r2SCAN+rVV10 predicts that ZnNiSb₂S₅ (#6) has a net spin moment of 0.00 μ_B/atom.
r2SCAN+U gives Sr₂TiF₆ (#63) a calculated direct band gap of 2.37 eV.